When a substitutional H impurity at the P site (HP) in zinc-blende boron phosphide (F-43m, cubic) (q = -1, S = 1/2, H displaced from the lattice site) is calculated with PBEsol (remark: from a small supercell, whose images affect the defect strongly), the H–P distance for the 2 nearest P atoms among the neighbors of H and of its initial site is 2.53 angstrom, the H–P stretching force constant for the 2 nearest P atoms among the neighbors of H and of its initial site is 1.2 eV/Å², the d(H–P) for the 3rd closest P neighboring H or its starting site is 2.58 angstrom and the k_stretch(H–P) for the 3rd closest P to H among those adjacent to it or to its initial site is 1.1 eV/Å².